DFT results

Formula  Space group  Method  Volume [Å³ per atom]
monoclinic MoAu3P2  Cm  r2SCAN+rVV10  16.1
AlNbIrTe5  C2/m  r2SCAN+rVV10  28.3